{"formula": "rhombohedral BTO", "sg": "R3m", "case": "Rh substitutional on Ba", "xc": "DD-RSH-CAM", "r_min(Rh–O), charge state q = +3 [Å]": 1.87, "off-center displacement of Rh (charge state +3) [Å]": 1.03, "r_min(Rh–O), charge state q = +2 [Å]": 1.87, "off-center displacement of Rh (charge state +2) [Å]": 1.02, "r_min(Rh–O), charge state q = +1 [Å]": 1.89, "off-center displacement of Rh (charge state +1) [Å]": 1.00}
{"formula": "ordered Hf0.5Zr0.5O2", "sg": "P21", "case": "Rh substitutional on Zr, atomically ordered alloy", "xc": "DFT-HSE06", "r_min(Rh–O), charge state q = 0 [Å]": 1.95, "off-center displacement of Rh (charge state 0) [Å]": 0.28, "r_min(Rh–O), charge state q = -1 [Å]": 2.00, "off-center displacement of Rh (charge state -1) [Å]": 0.37, "r_min(Rh–O), charge state q = -2 [Å]": 2.06, "off-center displacement of Rh (charge state -2) [Å]": 0.35}
{"formula": "ordered PbZr0.5Ti0.5O3", "sg": "R3m", "case": "Rh substitutional on Pb, substitutional site 3a, coordination number 9 with O ligands, mean bond length at the site 2.77 Å", "xc": "DD-RSH-CAM", "r_min(Rh–O), charge state q = 0 [Å]": 2.05, "off-center displacement of Rh (charge state 0) [Å]": 1.66, "r_min(Rh–O), charge state q = -1 [Å]": 2.07, "off-center displacement of Rh (charge state -1) [Å]": 1.55}